First-principles data

Formula	Symmetry	Method	Remark	Result
LaY2Co6	P6/mmm	r2SCAN	-	avg. Bader charge (La) 1.39 e; avg. Bader charge (Y) 1.69 e; avg. Bader charge (Co) -0.79 e
Al9 Ca2 Ni3	Cmcm	r2SCAN	-	calculated bandgap energy 0.0 eV
Ag1 In1 S5 Zn3	P1	r²SCAN shifted to the HSE06 gap	-	calculated absorption onset relative to the band gap 0.09 eV; energy at which direct absorption first reaches 10 per micrometre 3.72 eV; direct optical absorption coefficient α at λ = 589 nm 0.00 per μm; limiting efficiency of a 0.5-micrometre-thick solar cell based on the direct absorption spectrum 12.4 %
Er1 P3 Zn3	P6₃/mmc	r2SCAN	4f levels left out	energy above the convex hull 0.0 meV per atom; mass per unit volume 5.67 g cm⁻³
C₁₆H₆O₁₀Ti₂	I4₁22	r²SCAN+rVV10	-	m_h* along c 47 m_0
BIT (Bi₄Ti₃O₁₂)	Pc	r2SCAN	-	hole mass along the b-axis 2.6 m_0; m_h* along c 5.0 m_0
Rb2W2O7	P21/c	r2SCAN	-	bulk/shear modulus ratio 1.71; longitudinal wave velocity 3.95 km s⁻¹; sound velocity v_T (shear mode) 2.26 km s⁻¹; average sound velocity 2.52 km s⁻¹; θ_D 300 K; theoretical minimum κ_L 0.76 W/(m·K)
Ta3 Zr4	I4/mmm	r2SCAN	-	L* 77; colour parameter a* 6; CIELAB b* 8; metric chroma C*_ab 10